Q: What does HSE06@PBE give for HgMgTe2 (R3m)?
A: The calculated VBM–CBM gap is 0.95 eV.